{"formula": "Sr5Ge3", "sg": "P4/ncc", "case": "(102) surface", "xc": "r2SCAN meta-GGA", "surface energy [J/m2]": 0.66}
{"formula": "B4As3S4", "sg": "P-3", "case": "(0001) facet", "xc": "r2SCAN+rVV10", "surface energy [J/m2]": 0.14}
{"formula": "GeSi3O", "sg": "P3", "case": "(0001) facet", "xc": "r2SCAN meta-GGA", "remark": "may be polar", "surface energy [J/m2]": 1.54}
{"formula": "LiCrF6", "sg": "P-1", "case": "(012) facet", "xc": "r2SCAN+U+rVV10", "surface energy [J/m2]": 0.18}
{"formula": "KBa6CaBi3Te3", "sg": "R3", "case": "(4-3-11) facet", "xc": "r2SCAN+rVV10", "surface energy [J/m2]": 0.56}
{"formula": "AlAs", "sg": "P6_3mc", "case": "(10-10) facet", "xc": "r2SCAN+rVV10", "surface energy [J/m2]": 1.09}
{"formula": "cubic Zr2C", "sg": "Fd-3m", "case": "(311) facet", "xc": "r2SCAN meta-GGA", "surface energy [J/m2]": 2.25}
{"formula": "LiIrPd3Zn3", "sg": "Cmme", "case": "(110) facet", "xc": "r2SCAN meta-GGA", "surface energy [J/m2]": 1.74}